Calculated properties

We ran r2SCAN meta-GGA on C2Fe3Mn4Zn (I4/mmm) and found that its D_calc is 6.72 g/cm³, its decomposition energy (negative if stable) is 106 meV atom⁻¹, its cohesive energy (E_coh) is 4.32 eV per atom and its N(EF) is 0.56 per eV per atom.
We ran r2SCAN+rVV10 on Br6HgPb3 (P21/m) and found that its D_calc is 6.93 g/cm³ and its cohesive energy (E_coh) is 2.80 eV per atom.
When BaRu2Sb2 (I4/mmm) is calculated with r2SCAN meta-GGA, the D_calc is 7.86 g/cm³, the decomposition energy (negative if stable) is 50 meV atom⁻¹, the cohesive energy (E_coh) is 4.47 eV per atom and the N(EF) is 0.32 per eV per atom.
We ran DFT (PBE) on TlPd2O4 (I41/a) and found that its D_calc is 9.07 g/cm³, its decomposition energy (negative if stable) is 42 meV atom⁻¹, its cohesive energy (E_coh) is 3.67 eV per atom and its N(EF) is 0.48 per eV per atom.
When Br3MoSe (C2/m) is calculated with r2SCAN+rVV10, the D_calc is 5.22 g/cm³, the decomposition energy (negative if stable) is 26 meV atom⁻¹ and the cohesive energy (E_coh) is 3.23 eV per atom.
When As4Ge3O12 (P-43m) is calculated with DFT (PBE), the D_calc is 2.45 g/cm³, the decomposition energy (negative if stable) is 91 meV atom⁻¹ and the cohesive energy (E_coh) is 4.48 eV per atom.
Measurements on AlCu (C2/m) find a density of 5.31 g/cm³ (η). When eta2-AlCu is calculated with r2SCAN meta-GGA, the D_calc is 5.49 g/cm³, the decomposition energy (negative if stable) is -13 meV atom⁻¹, the cohesive energy (E_coh) is 3.98 eV per atom and the N(EF) is 0.19 per eV per atom.
When IrRbTe2 (R-3m) is calculated with r2SCAN meta-GGA, the D_calc is 7.50 g/cm³, the decomposition energy (negative if stable) is 29 meV atom⁻¹ and the cohesive energy (E_coh) is 3.72 eV per atom.
We ran r2SCAN meta-GGA on MnSb2Ta (P-3m1) and found that its D_calc is 9.12 g/cm³, its decomposition energy (negative if stable) is 151 meV atom⁻¹, its cohesive energy (E_coh) is 4.14 eV per atom and its N(EF) is 0.26 per eV per atom.
When K2ScCrO4 (R-3m) is calculated with r2SCAN+U, the D_calc is 3.87 g/cm³ and the decomposition energy (negative if stable) is 14 meV atom⁻¹.
When KCaLaH6 (P-6) is calculated with r2SCAN meta-GGA, the D_calc is 2.97 g/cm³, the decomposition energy (negative if stable) is 13 meV atom⁻¹ and the cohesive energy (E_coh) is 2.90 eV per atom.
When Al4Au2Ga6Pt3 (R-3m) is calculated with r2SCAN meta-GGA, the D_calc is 9.34 g/cm³, the decomposition energy (negative if stable) is 7 meV atom⁻¹, the cohesive energy (E_coh) is 4.29 eV per atom and the N(EF) is 0.34 per eV per atom.
As measured, CrO2 (P42/mnm) has a density of 4.9 g/cm³. When CrO2 (I41/amd) is calculated with r2SCAN+U, the D_calc is 4.45 g/cm³ and the N(EF) is 0.241 per eV per atom.
We ran r2SCAN meta-GGA on AcGe (Cmcm) and found that its D_calc is 8.17 g/cm³, its decomposition energy (negative if stable) is 20 meV atom⁻¹, its cohesive energy (E_coh) is 4.52 eV per atom and its N(EF) is 0.51 per eV per atom.
When Co3CsS4 (Ima2) is calculated with r2SCAN meta-GGA, the D_calc is 3.47 g/cm³, the decomposition energy (negative if stable) is 56 meV atom⁻¹ and the cohesive energy (E_coh) is 4.00 eV per atom.
When ordered MnSe0.5S0.5 (P-6m2) is calculated with r2SCAN+rVV10, the D_calc is 5.07 g/cm³, the decomposition energy (negative if stable) is 11 meV atom⁻¹ and the cohesive energy (E_coh) is 4.18 eV per atom.